Computed values

ZrOS (P213), (001) surface, 11.4 Å film; HSE06@PBE; CBM depth below vacuum 2.21 eV
BaAg2S2 (P-3m1), (11-20) face, 6.5 Å thin film; PBEsol; average distance from each atom to its closest neighbor 2.606 Å; separation of the film's two opposite outermost atomic planes 4.599 Å; minimum atomic pair distance r_min 2.476 Å
MnCoNi6 (P4/mmm); PBE; electronic DOS in a window of about ±0.4 eV centered on the Fermi energy 1.148 states/eV per atom; spin polarisation in the vicinity of the Fermi level -53.88 %; maximum atom-resolved spin moment 3.300 Bohr magnetons
Ga5P3As2 (R3m); PET-MAD-S 1.6 (machine-learned potential); elastic constant C44 40.01 GPa
Ba2YCu3O8 (P4/mmm), neutral Cu vacancy (6-fold site), 28-atom cell, from the pure elements; r2SCAN; ΔE_f 5.10 eV
zinc-blende SiGe (F-43m); LDA; Debye temperature from elastic wave velocities 454.6 K
Ge4S2SeTe (Cm); PBEsol; minimum atomic pair distance r_min 2.467 Å
In5AlAs6 (P1), Ge substituting for As (site 4 of 6), 1 in 12; LDA (remark: doubtful: it includes the strain energy of another functional's geometry); substitution energy E_sub 1.22 eV
Ta2VC3 (Immm), (001) surface, 4.6 Å film; PET-OMat-S (machine-learned potential); surface energy γ 3.09 J/m^2
Th4O4SeS3 (I4mm); LDA (remark: doubtful: it includes the strain energy of another functional's geometry); energy relative to the composition-weighted average of ThOSe and ThOS in their P4/nmm forms 8.312 meV atom⁻¹
Cr3Ga (Pm-3n); PBE; electronic DOS in a window of about ±0.4 eV centered on the Fermi energy 0.651 states/eV per atom
PbZnSe2 (R3m), two-dimensional crystal, number of layers: 1; MS2; theoretical smallest valence-to-conduction band gap at the same k-point 1.841 eV
NbMo3C2N2 (P3m1), phosphorus atom occupying a nitrogen lattice site (PN) (next to 3 Mo and 3 Nb), (0001)-oriented, in-plane biaxial strain of +1.2%, 1 of 8 sites doped; r2SCAN; electronic DOS in a window of about ±0.4 eV centered on the Fermi energy 0.278 states/eV per atom
AuO2 (I41/amd), (001) face, 11.8 Å thin film; SevenNet-l3i5 (machine-learned potential); surface energy γ 1.15 J/m^2
NbAs (I41md), tungsten atom occupying a niobium lattice site (WNb), 1/18 substitution; WC; theoretical E_LUMO − E_HOMO 0.000 eV
CaCrO4 (I41/amd), neutral Cr-on-Ca antisite, 36-atom cell; r²SCAN+rVV10; theoretical largest energy gap near the Fermi level 1.308 eV; theoretical E_LUMO − E_HOMO 0.443 eV
ZnPO3 (R3); PBE+D3(BJ); theoretical bandgap 1.92 eV
CuPt-ordered InGaP2, (11-20) face, 8.0 Å thin film; PBE+D3(BJ) (remark: doubtful: it includes the strain energy of another functional's geometry); surface energy γ 0.88 J/m^2
MnP-type NiGe; PBEsol+SOC; electronic DOS in a window of about ±0.2 eV centered on the Fermi energy 0.288 states/eV per atom
Na2LiTlTe3 (P4/mmm); MACE-MPA-0 (machine-learned potential); average volume per atom 35.0 Å³/atom
Ti2HfCN2 (I4/mmm); SCAN; electronic DOS in a window of about ±0.4 eV centered on the Fermi energy 0.359 states/eV per atom
Mg2SnSiN4 (I-4), (100) face, 11.8 Å thin film; r²SCAN+D3(BJ) (remark: doubtful: it includes the strain energy of another functional's geometry); surface energy γ 3.33 J/m^2
cotunnite (PbCl2) (Pnma), antimony atom occupying a lead lattice site (SbPb), x_Sb = 25%; PBEsol (remark: doubtful); net magnetic moment of the simulation cell (spin only) 0.200 Bohr magnetons; maximum atom-resolved spin moment 0.070 Bohr magnetons
TiMoS2Se2 (P3m1), neutral antisite selenium on the sulfur sublattice (SeS) (site 4 of 4), 36-site supercell; LDA; electronic DOS in a window of about ±0.4 eV centered on the Fermi energy 0.280 states/eV per atom